compound  symmetry  system  theory  remark  result
cyclo[CH2CHCHCHCHCH] adsorbed on Ru(10-15) precovered with 11.8 O per nm²  -  1.35 nm² cell  optB88-vdW//rev-vdW-DF2  the same calculation in rev-vdW-DF2 missed its lab check on clean surfaces; an adsorbed state may be short-lived; the search may have missed a lower arrangement of the layer  formation energy (against CH4(g) and H2(g)) 5.70 eV; change in adsorption energy from the clean surface (positive if weaker) 1.91 eV
elementary step Co(CH₂CHCH₂)(CO)₃* → Co(CH₂CHCH)(CO)₃* + H* on CoSi(100) (Co/Si termination, I precoverage 5.1 nm⁻²)  -  A = 1.56 nm²  r²SCAN+rVV10//rev-vdW-DF2  the same calculation in rev-vdW-DF2 missed its lab check on clean surfaces' barriers; the slab's lower magnetic state isn't used; it binds differently on the clean surface  energy of the transition state less that on the clean surface, both relative to the gas 3.04 eV
m-HfO₂  -  C dopant on an O site adjacent to a Ta dopant on a Hf site (C_O–Ta_Hf), charge -2, spin 1/2, on the O site with 4 Hf at a mean 2.20 Å, about C1 symmetry, nucleus: O with 2 Hf at 2.03 to 2.11 Å and 1 Ta at 2.08 Å, 2.08 Å from the atom with the most spin  DD-PBE0 on HSE06 geometries  -  isotropic ¹⁷O hyperfine coupling a 4.31 MHz; axial ¹⁷O hyperfine coupling b (A∥ = a + 2b) -2.88 MHz; quadrupole coupling eQVzz/h of ¹⁷O -1.65 MHz; net spin on the atom (in its Voronoi cell) 0.043 electrons
reaction RhO(MeCp)* → RhO* + (MeCp)* on Rh(100)  -  -  harmonic transition-state theory on r²SCAN+rVV10//rev-vdW-DF2  the same calculation in rev-vdW-DF2 missed its lab check on barriers  log10 of the backward rate constant in s⁻¹ (300 °C, per site at unit coverages) 5.1
amorphous indium zinc oxide with an atomic In:Zn ratio of 5:1  -  O atom (bonded to 3 In; 3.85 Å from the defect) at interstitial H (charge +1; as a hydroxyl; nearest metals Zn at 2.5 Å, In at 2.6 Å, In at 2.7 Å, In at 2.9 Å and In at 3.1 Å)  r²SCAN  not checked against measurements; a learned potential made the glass; without the cell's charged background, about 0.2 eV higher per unit of positive charge; with the core hole its sign may differ  initial-state O 1s binding-energy shift (relative to its element's mean in the defect-free film) -0.28 eV; initial-state O 1s binding-energy shift (relative to the same atom without the defect) 0.15 eV
4H-SiC  P63mc  Si on C's site next to a vacancy of C, on the quasi-cubic site of C and the quasi-cubic site of C, net spin 1 μB at charge -1 and 0 μB at charge -2  HSE  the same atoms are lower as another defect; it has rearranged away from the named sites; one vibration describes it poorly; such values missed their lab check  Huang Rhys factor (charge -1, from the geometry of charge -2) 14; effective phonon energy (charge -1, along the -1/-2 configuration coordinate) 40 meV; Huang Rhys factor (charge -2, from the geometry of charge -1) 20; effective phonon energy (charge -2, along the -1/-2 configuration coordinate) 30 meV
layered hexagonal (held flat) Al0.67Sc0.33N with Y on 16.7% of the cation sites  -  clamped to the wurtzite phase's (0001) plane at -1% biaxial strain, one quasi-random Al24Sc16Y8N48 cell  HSE06 on r²SCAN+rVV10 geometries  this method missed its lab check  calculated band gap (counting any defect levels) 2.04 eV
reaction Al(CH3)3* → Al(CH3)2* + CH3* on Al-terminated γ-TiAl(110) precovered with 6.6 I per nm²  -  A = 1.37 nm²  harmonic transition-state theory on r²SCAN+rVV10//rev-vdW-DF2  the same calculation in rev-vdW-DF2 missed its lab check on clean surfaces' barriers; the saddle has no imaginary mode on a rigid slab; the surface itself rearranges; the layer rearranges into a higher form than its reference, and a lower one may exist; may include a further rebuilding of the surface; getting through the layer probably has a higher barrier; the slab's lower magnetic state isn't used; may be too fast, as any rise to the separated fragments isn't counted  log10 of the reaction probability per collision from the gas (300 °C, if the layer doesn't block it) -16.2
Si(111), with one Br on each top Si atom  -  etch step (*Si)3SiBr + H2O(g) + H2O(g) → (*Si)3Si(OH) + HBr(g) + H2O(g) (H2O replacing Br, with a second H2O as the proton's relay), 1.15 nm² cell  transition-state theory on r²SCAN+rVV10  this method missed its lab check on barriers  log10 of the rate constant of crossing the barrier in s⁻¹ (from the adsorbed state, 25 °C) -16.7; log10 of the rate constant of crossing the barrier in s⁻¹ (from the adsorbed state, 250 °C) -6.4; log10 of the rate constant of crossing the barrier in s⁻¹ (from the adsorbed state, 600 °C) -1.1
alpha-AlF₃ (011̄2), 5-fold coordinated site  -  top Al atom (originally bonded to 5 F) carrying 1 OH (the surface has 1 F fewer), cell area 1.92 nm²  r²SCAN+rVV10  -  Bader charge of the Al atom 2.64 e; total Bader charge of the ligands -0.84 e; outward displacement of the Al atom 0.00 Å; length of the Al atom's shortest bond to the surface 1.74 Å; number of the Al atom's remaining bonds to the surface 4
gas-phase reaction Si(CH3)2(N(CH3)2)2 + Si(NH2)(OSiH3)3 → Si(CH3)2(NH2)(N(CH3)2) + Si(OSiH3)3(N(CH3)2)  -  second reactant: a molecular model of an amino group on oxide; surface modeled: silicon oxynitride  transition-state theory with Eckart tunneling on PW6B95-D3(BJ)//ωB97X-D3(BJ)  not checked against measurements; part of the path wasn't followed, so the barrier may be higher  log10 of the rate constant in cm³ molecule⁻¹ s⁻¹ (100 °C, high-pressure limit) -33.0; log10 of the rate constant in cm³ molecule⁻¹ s⁻¹ (200 °C, high-pressure limit) -30.2; log10 of the rate constant in cm³ molecule⁻¹ s⁻¹ (300 °C, high-pressure limit) -28.4; log10 of the rate constant in cm³ molecule⁻¹ s⁻¹ (400 °C, high-pressure limit) -27.0
HF-driven Si-O bond-breaking step of Si(CH₃)₂-O within the low-k organosilicate model ring Si(CH₃)₂O(SiH₂O)₃, in water  -  1 M etchant, 3 more waters treated explicitly, associative channel  ωB97M-V/SMD//B3LYP-D4  this method missed its lab check  gas-phase electronic part of the Gibbs energy barrier at 25 °C 41.3 kJ/mol; continuum solvation part of the Gibbs energy barrier at 25 °C -18.6 kJ/mol; zero-point part of the Gibbs energy barrier at 25 °C 14.8 kJ/mol; thermal enthalpy part of the Gibbs energy barrier at 25 °C -2.2 kJ/mol; entropic (-TΔS) part of the Gibbs energy barrier at 25 °C 60.0 kJ/mol